DFT results

formula & space group & system & method & theoretical band gap [eV] \\
\hline
Pt3AuSb8 & R-3 & (0001) surface, 7.5 Å film & HSE06 & 0.0 \\
Co$_3$Ni$_6$Pd & P2$_1$/m & (010) surface, film thickness 5.2 Å & PBEsol & 0.0 \\
Ba$_3$Br$_4$Cd$_4$Sb$_4$Sr & Pm & - & r2SCAN0 & 1.6 \\
Au$_2$Cu$_3$InSn$_6$ & P$\bar{3}$m1 & (10$\bar{1}$0) surface, film thickness 7.4 Å & HSE12 & 0.0 \\
Ag$_6$Ca$_2$Zn & P$\bar{3}$m1 & - & HSE12s & 0.0 \\
Cu$_8$Ti & I4/mmm & - & PBEsol & 0.0 \\
Ni$_2$PSiY & I4mm & (100) surface, film thickness 7.7 Å & HSEsol & 0.0 \\
CoRhSn$_2$Sr & P4/nmm & - & HSE06 & 0.0 \\
SrCuSn2 & - & (001) film, about 9 Å thick, with Al for the outermost Sn & HSE06 & 0.0 \\
Mn$_2$S$_8$Zr$_3$ & C2/m & - & PBEsol & 0.0 \\
Al$_4$CoGe$_2$Sc$_2$ & I4/mmm & (100) surface, film thickness 8.0 Å & HISS & 0.0 \\
Ag$_2$CaGa & R$\bar{3}$m & (11$\bar{2}$0) surface, film thickness 11.3 Å & r2SCAN & 0.0 \\